DFT results

[DFT-r2SCAN] Cr3Si-type triniobium aluminide: elastic constant C11 = 259 GPa, elastic constant C12 = 122 GPa, elastic constant C44 = 18.1 GPa